When BaS in R3m, no. 160 is calculated with r2SCAN, the calculated minimum vertical band gap is 2.887 eV. Experiment gives BaS (phase not stated) a smallest direct gap of 3.94 eV (2 K, at X).
We ran r2SCAN on ZnK2GeCl6 in R3, no. 146 (biaxially strained by +1.5% in the (10-10) plane) and found that its calculated minimum vertical band gap is 4.159 eV.
We ran RS-DDH on Zn2Cd2CaTe5 in R3m, no. 160 (+1.5% strain along the [0001] axis, no transverse cell relaxation) and found that its calculated minimum vertical band gap is 1.563 eV.
We ran HSE06 on Zn2PbSiSbP3 in P1 and found that its calculated minimum vertical band gap is 0.904 eV.
We ran N12-SX on wurtzite GaN (+2.4% strain along the [1-100] axis, no transverse cell relaxation) and found that its calculated minimum vertical band gap is 3.236 eV. When unstrained GaN (wurtzite, P63mc) is measured, the band gap is 3.44 eV (300 K).
We ran DD-r²SCANH on In3Ga2P4As in Imm2 (-1.5% biaxial strain in the (001) plane) and found that its calculated minimum vertical band gap is 1.494 eV.
When Hg3CdS3Se in R3m, no. 160 is calculated with HSE06, the calculated minimum vertical band gap is 0.328 eV.
When MgHgBeTe3 in Imm2, no. 44 is calculated with HSE06, the calculated minimum vertical band gap is 1.830 eV.
When Te2Se in R3m (at 1.5 GPa) is calculated with r²SCAN+D4, the calculated minimum vertical band gap is 0.756 eV.
When PbZr2HfO8 in I-42m, no. 121 (P = 10 GPa) is calculated with HSE06, the calculated minimum vertical band gap is 3.821 eV.
When AlRbSi in P-6m2, no. 187 (same cell size and shape as CsAlSi) is calculated with MS2, the calculated minimum vertical band gap is 0.705 eV.
We ran DD-PBE0 on Zn2CdMgS4 in I-42m, no. 121 (under uniaxial strain of +1.5% in the [110] direction) and found that its calculated minimum vertical band gap is 3.479 eV.
When NbCsCl6 in R-3m, no. 166 is calculated with DD-r²SCANH, the calculated minimum vertical band gap is 4.777 eV.
We ran MS0 on AlGaNP in Pmc21, no. 26 (P = 6 GPa) and found that its calculated minimum vertical band gap is 0.812 eV.
We ran DSH on Cd4SnS2Te3 in R3m, no. 160 and found that its calculated minimum vertical band gap is 1.236 eV.
When Ga3InP3As in R3m, no. 160 (biaxially strained by -1% in the (0001) plane) is calculated with evGW@r²SCAN, the calculated minimum vertical band gap is 1.418 eV.
When Mg3ZnS3Se in R3m, no. 160 (biaxially strained by +1.5% in the (11-20) plane) is calculated with r²SCAN+D4, the calculated minimum vertical band gap is 2.650 eV.
We ran HSE06 on Bi2BaO6 in P-31m, no. 162 and found that its calculated minimum vertical band gap is 2.800 eV. In the lab, it shows a band gap of 1.93 eV (PbSb2O6 type).
When Ti3Si4C7 in R3m, no. 160 is calculated with HLE17, the calculated minimum vertical band gap is 1.405 eV.
When B2PSb in R3m is calculated with PBEsol+D3(BJ), the calculated minimum vertical band gap is 1.558 eV.
We ran DSH+SOC on HgLi2SiSe2Te2 in Fmm2, no. 42 and found that its calculated minimum vertical band gap is 1.619 eV.
When CsBr in P63/mmc, no. 194 (initial symmetry P63/mmc) is calculated with QSGW, the calculated minimum vertical band gap is 7.288 eV. In experiments on CsBr (CsCl type, Pm-3m), the band gap is 7.3 eV (mostly low-temperature values).
When Au2AgNaSe2 in C2/m, no. 12 is calculated with optB88-vdW, the calculated minimum vertical band gap is 1.439 eV.
We ran r2SCAN on BeCN2 in I-4m2 (+2% uniaxial strain along [001], other dimensions held) and found that its calculated minimum vertical band gap is 4.394 eV.